We ran optB88-vdW on fluorine on the oxygen site (F_O) (site 1 of 3) in lithium manganate(V) (space group Pmn2_1, No. 31) (12.5% F doping) (remark: doubtful) and found that its theoretical largest spacing between adjacent energy levels near the Fermi level is 1.472 eV.

We ran GW (G0W0 from r2SCAN) on zinc on the cadmium site (Zn_Cd) in BeCd2O3 (space group Cmc2_1, No. 36) (substituted fraction x = 1/16) and found that its theoretical largest spacing between adjacent energy levels near the Fermi level is 2.009 eV and its theoretical HOMO-LUMO gap is 2.009 eV.

When a neutral Sc vacancy in ScAgSe2 (space group R3m) (28-atom cell) is calculated with r2SCAN, the theoretical largest spacing between adjacent energy levels near the Fermi level is 1.327 eV and the theoretical HOMO-LUMO gap is 0.000 eV.

We ran r2SCAN+rVV10 on the neutral copper interstitial (Cu_i) in chromium sulfide chloride (space group Pmmn, No. 59) (periodic cell with 24 atoms) and found that its theoretical largest spacing between adjacent energy levels near the Fermi level is 0.555 eV and its theoretical HOMO-LUMO gap is 0.000 eV.